formula	symmetry	functional	result	measured
hexagonal Lu5Si3	No. 193	revPBE	cell parameter a 8.264 Å; c lattice constant 6.202 Å	a = 8.21 Å
spinel zinc gallium oxide	-	LAK	elastic stiffness coefficient c33 259 GPa; elastic stiffness coefficient c44 133 GPa; elastic stiffness coefficient c66 133 GPa	-